Task: estimate the r2SCAN meta-GGA result for Al2PtBa(11-20) surface in R3m (film 8.7 angstroms in thickness).
Answer: average nearest-neighbor distance 2.687 angstrom, vertical distance between the film's topmost and bottommost nuclei 7.682 angstrom and shortest interatomic distance d_min 2.461 angstrom